Calculated properties

1. O₆SnSr₂Zr (Amm2): DFT (PBEsol) (remark: doubtful: it includes the strain energy of another functional's geometry) heat of formation -2.82 eV per atom
2. GeIrPd₅Si₂ (Amm2): DFT (PBE) heat of formation -0.55 eV per atom
3. MoNSc₃ (Pm3̄m): PET-OMat-S (machine-learned potential) heat of formation -0.54 eV per atom
4. MoTi (R3̄m): PET-MAD-S 1.6 (machine-learned potential) (remark: doubtful: it relaxed to a cell whose proportions differ from the given one's by over 8%) heat of formation 0.18 eV per atom